Zr4Co7Ge6 [Im-3m], Zr-site Ag, on 1 of 8 sublattice sites by AM05 → density of states within about 0.4 eV of the Fermi level 0.523 states/eV per atom
ZnPbTi4N2 [P-6m2], neutral Ti vacancy (site 1 of 2), supercell of 32 atoms by r2SCAN+rVV10 → density of states within about 0.4 eV of the Fermi level 0.566 states/eV per atom
Zr3Ti3CoS2 [P-62m] by LDA → density of states within about 0.4 eV of the Fermi level 0.808 states/eV per atom
Co7Pd4Ni5 [Pmm2] by HSE (remark: doubtful: the cell isn't fully relaxed) → density of states within about 0.4 eV of the Fermi level 0.325 states/eV per atom, spin polarisation near the Fermi level -31.16 %, largest spin moment on one atom 2.412 μB
Ag3Cu2Al3 [R3m], Al-site Ga (next to 9 Al and 3 Cu), on 1 of 12 sublattice sites by r²SCAN → density of states within about 0.4 eV of the Fermi level 0.258 states/eV per atom
HfRhCuZn [F222] by r²SCAN → density of states within about 0.4 eV of the Fermi level 0.465 states/eV per atom
Y2IrSi2 [C2/m], Ir-site Mn, on 1 of 6 sublattice sites by r2SCAN+rVV10 → density of states within about 0.4 eV of the Fermi level 0.564 states/eV per atom
Hf3InN2 [P63/mmc], Cd substituting for In, 1 in 6 by r2SCAN+SOC → density of states within about 0.4 eV of the Fermi level 0.437 states/eV per atom
URuAl [P-62m], neutral Ru vacancy (next to 6 Al and 3 U), supercell of 27 atoms by r²SCAN → density of states within about 0.4 eV of the Fermi level 1.133 states/eV per atom, spin polarisation near the Fermi level 39.71 %, net spin moment of the cell 16.65 μB, largest spin moment on one atom 1.898 μB
ordered PdBiTe0.5Se0.5 [P2_1] by SCAN → density of states within about 0.4 eV of the Fermi level 0.410 states/eV per atom
La2ScPt4Ga3 [P-4m2], neutral Pt vacancy (site 3 of 3), 30-atom cell by GGA-PBEsol → density of states within about 0.4 eV of the Fermi level 0.707 states/eV per atom
La3SnO3 [P-1] by r2SCAN+rVV10 (remark: doubtful) → density of states within about 0.4 eV of the Fermi level 0.208 states/eV per atom
TiWCo5RuAl4 [Pmmm] by r²SCAN → density of states within about 0.4 eV of the Fermi level 0.329 states/eV per atom, spin polarisation near the Fermi level 55.07 %, largest spin moment on one atom 0.961 μB, energy of mixing from TiWRu6Al4 and TiWCo6Al4 in the Pmmm structure 29.83 meV/atom
PtNi2Cu3Al6 [P4mm], neutral Ni-on-Cu antisite (next to 8 Al, 5 Cu and 1 Ni), supercell of 48 atoms by HSE → density of states within about 0.4 eV of the Fermi level 0.197 states/eV per atom
paramelaconite (Cu4O3), O-site As (site 1 of 2), on 1 of 12 sublattice sites by EV93 → density of states within about 0.4 eV of the Fermi level 0.315 states/eV per atom, spin polarisation near the Fermi level -7.23 %, net spin moment of the cell 2.889 μB, largest spin moment on one atom 0.427 μB
Y3Cu [P4/mmm] by LDA → density of states within about 0.4 eV of the Fermi level 1.357 states/eV per atom
TiVMo6 [P4/mmm], vanadium-site Sn, on 1 of 4 sublattice sites by LDA → density of states within about 0.4 eV of the Fermi level 0.739 states/eV per atom
Hf2Pt9Bi [P4/mmm], neutral Hf vacancy, supercell of 24 atoms by r2SCAN+SOC → density of states within about 0.4 eV of the Fermi level 0.518 states/eV per atom
Pd6CuIn5 [C2/m], neutral Pd vacancy (next to 2 Cu, 6 In and 6 Pd), supercell of 24 atoms by r²SCAN → density of states within about 0.4 eV of the Fermi level 0.356 states/eV per atom
ruthenium dioxide (RuO2) [Pa-3], O-site Se, on 1 of 32 sublattice sites by LDA → density of states within about 0.4 eV of the Fermi level 0.589 states/eV per atom
YCu3O4 [Pm-3n], neutral Y vacancy, supercell of 32 atoms by LDA → density of states within about 0.4 eV of the Fermi level 0.443 states/eV per atom
ZrCuGe2 [P4/nmm], Cu-site Pd, on 1 of 8 sublattice sites by r²SCAN → density of states within about 0.4 eV of the Fermi level 0.397 states/eV per atom
gamma titanium aluminide, Al-site Ge, on 1 of 16 sublattice sites by r²SCAN → density of states within about 0.4 eV of the Fermi level 0.772 states/eV per atom
Hf3TaSiGe [Aem2] by HSE → density of states within about 0.4 eV of the Fermi level 0.327 states/eV per atom
RuPt12Pd3 [P4/mmm] by GGA-PBEsol → density of states within about 0.4 eV of the Fermi level 1.480 states/eV per atom
WCo [P6_3/mmc] by r²SCAN → density of states within about 0.4 eV of the Fermi level 0.840 states/eV per atom
MgIn2Bi [P4/mmm] by r²SCAN (remark: doubtful) → density of states within about 0.4 eV of the Fermi level 0.411 states/eV per atom
A15 niobium-tin [Pm-3n], Nb-site Ag, on 1 of 24 sublattice sites by HSE → density of states within about 0.4 eV of the Fermi level 0.714 states/eV per atom
RuCo2NiAl4 [P4/mmm], neutral interstitial N atom, supercell of 32 atoms by OFR2 → density of states within about 0.4 eV of the Fermi level 0.431 states/eV per atom
ZrAgIn2 [P4/mmm] by r²SCAN → density of states within about 0.4 eV of the Fermi level 0.372 states/eV per atom
Sc3ZrN4 [Cmmm] by GGA-PBEsol → density of states within about 0.4 eV of the Fermi level 0.158 states/eV per atom
Rh3Al [P4/mbm], Pb substituting for Al, 1 in 8 by r²SCAN → density of states within about 0.4 eV of the Fermi level 0.806 states/eV per atom